First-principles data

According to BEEF-vdW, the (110) face of Sr3BeN2O (space group P4/mmm) (thickness t = 5.3 Å) has an electron affinity of 2.40 eV.
At the HSE06+D3 level, a sheet of TeSe2 (space group R-3m) (3 layers) shows an electron affinity of 5.13 eV.
According to HSE06, the (110) face of ordered MgSe0.5Te0.5 (space group P4/mmm) (thickness t = 17.1 Å) has an electron affinity of 3.87 eV.
At the HSE06 level, the (11-20) face of barium magnesium bismuth hydride BaMgBiH (space group P3m1) (thickness t = 12.0 Å) shows an electron affinity of 2.69 eV.
According to r2SCAN, the (010) face of lead cadmium selenide Pb5CdSe6 (space group C2/m) (thickness t = 12.8 Å) has an electron affinity of 3.46 eV.
At the r²SCAN+D3(BJ) level, the (100) face of CuAsSe2 (space group Pna21) (thickness t = 11.4 Å) shows an electron affinity of 4.43 eV.
According to vdW-DF2, the (110) face of AgGaOS (space group P21/c) (thickness t = 9.2 Å) has an electron affinity of 4.49 eV.
At the PBEsol+D3(BJ) level, the (11-20) face of BeCdSSe (space group P3m1) (thickness t = 5.7 Å) shows an electron affinity of 3.58 eV.
According to r2SCAN, the (100) face of sodium cadmium titanium oxide Na2CdTiO4 (space group I-4) (thickness t = 12.7 Å) has an electron affinity of 3.26 eV.
At the r2SCAN level, the (11-20) face of CdIn4Sb4S (space group R3m) (thickness t = 9.1 Å) shows an electron affinity of 3.75 eV.
At the HSE06 level, the (100) face of KNaLaNbO5 (space group P4/nmm) (thickness t = 8.6 Å) shows an electron affinity of 0.98 eV.
According to PBEsol, a (100) film of SrInAlTe4 (about 12 Å thick (on the ordered crystal's own axes), with Se for the outermost Te) has an electron affinity of 4.30 eV.